Within PBEsol, In4AlP5 in R3m (+2% uniaxial strain along [0001]) is found to have a conduction-band effective mass of 0.07 m₀.
Cd3ZnS4 in P-43m was studied in LDA, where its calculated min. direct gap equals 1.370 eV.
SrHfNi₄Si₄ in C2/m, monoclinic was studied in MACE-MPA-0 (machine-learned potential), where its formation enthalpy equals -0.6 eV atom⁻¹.
Within PBEsol, W₂MoN₃ in R3, rhombohedral (biaxially strained by -1.6% in the (0001) plane) is found to have a lattice strain perpendicular to the (0001) planes of 1.195 %.
In₂Si₂O₇ in C2/m, monoclinic (biaxially strained by +1.5% in the (100) plane) was studied in HSE06@PBE, where its calculated bandgap equals 4.3 eV.
NaBaInP₂ in P4̄m2, tetragonal was studied in PBEsol, where its atomic volume equals 33 Å3/atom.
Within vdW-DF-cx, GaP in P-6m2 (at 1.5 GPa) (remark: doubtful: it includes the strain energy of another functional's geometry) is found to have an enthalpy difference with respect to the P63/mmc structure of -44.52 meV/atom.
Mn₆IrPd in P6̄m2, hexagonal (uniaxial [0001] strain of +1.6%) was studied in PET-OMAD-S (machine-learned potential), where its E_strain equals 3.609 meV/atom and its uniaxial stress (+ tensile, − compressive) equals 6.385 GPa.